formula, symmetry, theory, valence spin splitting [meV], conduction spin splitting [meV]
strontium gallate, "Ama2, No. 40", r²SCAN with spin–orbit coupling, 0.00, 0.00